Calculated properties

Mo substituting for one Al atom in the outermost atomic layer of Al-terminated Al3Ti(110) / rev-vdW-DF2 / Mo height above the topmost atoms of the clean surface -0.08 angstrom / Mo displacement from the ideal lattice site 0.08 angstrom / shortest d(Mo–Al) 2.58 angstrom / shortest d(Mo–Ti) 2.68 angstrom / QTAIM charge of Mo -1.44 e / maximal displacement magnitude among host atoms 0.12 angstrom
Mo in place of one Si atom in the top plane of the Si-terminated IrSi(011) surface, axes b < a < c / rev-vdW-DF2 / Mo height above the topmost atoms of the clean surface 0.42 angstrom / Mo displacement from the ideal lattice site 0.44 angstrom / shortest d(Mo–Ir) 2.48 angstrom / shortest d(Mo–Si) 2.76 angstrom / QTAIM charge of Mo 0.79 e / maximal displacement magnitude among host atoms 0.13 angstrom
Mo in place of one Ru atom 0.2 Å below the Ru/Si-terminated CsCl-type RuSi(110) surface / rev-vdW-DF2 / Mo height above the topmost atoms of the clean surface -0.01 angstrom / Mo displacement from the ideal lattice site 0.16 angstrom / shortest d(Mo–Si) 2.56 angstrom / shortest d(Mo–Ru) 2.94 angstrom / QTAIM charge of Mo 0.27 e / maximal displacement magnitude among host atoms 0.05 angstrom
Mo substituting for one Si atom in the outermost atomic layer of Si-terminated CoSi2(111), Mo displaced from the lattice site after relaxation / rev-vdW-DF2 / Mo height above the topmost atoms of the clean surface -2.08 angstrom / Mo displacement from the ideal lattice site 2.08 angstrom / shortest d(Mo–Si) 2.45 angstrom / shortest d(Mo–Co) 2.62 angstrom / QTAIM charge of Mo 0.27 e / maximal displacement magnitude among host atoms 0.28 angstrom
one molybdenum atom replacing a host atom 4.0 Å beneath the (0001) face of ferromagnetic cobalt / rev-vdW-DF2 / Mo height above the topmost atoms of the clean surface -3.96 angstrom / Mo displacement from the ideal lattice site 0.01 angstrom / shortest d(Mo–Co) 2.48 angstrom / QTAIM charge of Mo 0.61 e / change in the slab's magnetic moment -5.4 μB / maximal displacement magnitude among host atoms 0.06 angstrom
Mo in place of one Ir atom 2.2 Å below the stepped Ir(211) surface / rev-vdW-DF2 / Mo height above the topmost atoms of the clean surface -2.17 angstrom / Mo displacement from the ideal lattice site 0.08 angstrom / shortest d(Mo–Ir) 2.57 angstrom / QTAIM charge of Mo 1.12 e / maximal displacement magnitude among host atoms 0.04 angstrom
Mo in place of one Ni atom 1.7 Å below the Ni/Si-terminated NiSi(111) surface, axes b < a < c / rev-vdW-DF2 / Mo height above the topmost atoms of the clean surface -1.55 angstrom / Mo displacement from the ideal lattice site 0.17 angstrom / shortest d(Mo–Si) 2.40 angstrom / shortest d(Mo–Ni) 2.70 angstrom / QTAIM charge of Mo -0.02 e / maximal displacement magnitude among host atoms 0.30 angstrom
Mo in place of one Pt atom 4.0 Å below the Si-terminated PtSi(011) surface, axes b < a < c / rev-vdW-DF2 / Mo height above the topmost atoms of the clean surface -3.84 angstrom / Mo displacement from the ideal lattice site 0.19 angstrom / shortest d(Mo–Si) 2.43 angstrom / shortest d(Mo–Pt) 2.90 angstrom / QTAIM charge of Mo 0.25 e / maximal displacement magnitude among host atoms 0.18 angstrom
Mo in place of one Ta atom 4.2 Å below the Si-terminated TaSi2(10-12) surface / rev-vdW-DF2 / Mo height above the topmost atoms of the clean surface -4.17 angstrom / Mo displacement from the ideal lattice site 0.02 angstrom / shortest d(Mo–Si) 2.58 angstrom / QTAIM charge of Mo 0.22 e / maximal displacement magnitude among host atoms 0.04 angstrom